DFT results

* ZnHfGe₂(113) surface (P4/nmm): r²SCAN surface energy 1.2 J/m²
* Cu₂La₃Si₃(001) surface (Cmcm): r²SCAN surface energy 0.9 J/m²
* Mn₅Si₂(100) surface (P4₁2₁2): r²SCAN surface energy 1.7 J/m²
* Zn3Al2S6 (R3), (11-20) surface: r²SCAN surface energy 0.6 J/m²
* FeCa₄O₆(11-20) surface (R-3c): r²SCAN surface energy 0.8 J/m²
* Hf3TiV8 (Cm), (112) surface: r²SCAN surface energy 2.1 J/m²
* hexagonal C40 titanium disilicide(10-10) surface: r²SCAN surface energy 1.9 J/m²
* MgO (magnesium oxide) (Fm-3m), (100) surface plane: r2SCAN+U surface energy 1.1 J/m²; vs observed: surface energy 1.2 J/m² ((100) face, fracture energy, fracture experiments)